compound; case; method; remark; result
solid Y(thd)3(bipy); molecular crystal, space group P1̄, Z = 2 in the primitive cell, hypothetical structure based on the Dy analogue; r2SCAN+rVV10//rev-vdW-DF2; "the same calculation in rev-vdW-DF2 missed its lab check on differences between like compounds; melting and decomposition are ignored"; "log₁₀[p_vap(25 °C)/Pa] -14.0; log₁₀[p_vap(175 °C)/Pa] -1.7; log₁₀[p_vap(225 °C)/Pa] 0.7; log₁₀[p_vap(275 °C)/Pa] 2.7; temperature at which the vapour pressure of the solid reaches 1 Torr 532 K"
bulk solid Mn(C₁₁H₁₂N)(CO)₃; molecular solid, space group: P1̄, formula units per primitive cell: 2; PBE0-D4//rev-vdW-DF2; "the same calculation in rev-vdW-DF2 missed its lab check on differences between like compounds; melting and decomposition are ignored; this method overstates metal-organics' vapor pressures, on average over tenfold"; "log₁₀[p_vap(25 °C)/Pa] -0.1; log₁₀[p_vap(75 °C)/Pa] 2.3; log₁₀[p_vap(125 °C)/Pa] 4.1; log₁₀[p_vap(175 °C)/Pa] 5.5; temperature at which the vapour pressure of the solid reaches 1 Torr 343 K"